HfZrO4 [Pc], Hf-site Si paired with Hf-site Si, polar orthorhombic phase, Hf and Zr in alternate (001) planes, charge 0, C1 symmetry by r²SCAN -> mean distance from Si to 3 O neighbours (for the defect's Si with the shorter distance to its nearest O, 96-site cell, one k-point) 1.724 Å, mean distance from Si to 3 O neighbours (for the defect's Si with the longer distance to its nearest O, 96-site cell, one k-point) 1.735 Å, net spin moment 0 μB
monoclinic HfO2, Hf-site Zr paired with Hf-site Si, charge -1, C1 symmetry by PBEsol at r2SCAN's lattice -> mean distance from Si to 3 O neighbours (for the defect's Si) 1.702 Å